Calculated properties

[GGA-PBE] Ge3Si3N8 (space group Pm), +0.75% (100) biaxial strain: strain energy E_s = 1.500 meV atom⁻¹, mean biaxial stress (tension positive) = 2.836 GPa
[MACE-MPA-0 (machine-learned potential)] Si3GeSn2 (space group I-4m2), +2.25% shear strain between [001] and [110]: strain energy E_s = 1.400 meV atom⁻¹, shear component of the stress tensor = 0.783 GPa
[GFN1-xTB (tight binding)] Si2GeSn (space group P-4m2), +1.2% (001) biaxial strain: strain energy E_s = 2.001 meV atom⁻¹, mean biaxial stress (tension positive) = 1.060 GPa
[PET-MAD-S 1.6 (machine-learned potential)] Sr2CaF6 (space group Immm), +3.6% (001) biaxial strain: strain energy E_s = 14.51 meV atom⁻¹, mean biaxial stress (tension positive) = 4.065 GPa
[DFT-LDA] 1T-SnSe2 (space group P-3m1), +3.6% shear strain between [1-100] and [0001]: strain energy E_s = 1.110 meV atom⁻¹, shear component of the stress tensor = 0.398 GPa
[GGA-PBEsol] SrMgSe2 (space group R-3m), +0.75% biaxial strain in the (0001) plane: strain energy E_s = 0.791 meV atom⁻¹, mean biaxial stress (tension positive) = 0.718 GPa
[GGA-PBE] NaAg3Li4S4 (space group P-43m), +1% biaxial strain in the (001) plane: strain energy E_s = 0.764 meV atom⁻¹, mean biaxial stress (tension positive) = 0.754 GPa
[GFN1-xTB (tight binding)] α-elemental tin, -1% (001) biaxial strain: strain energy E_s = 1.231 meV atom⁻¹, mean biaxial stress (tension positive) = -0.594 GPa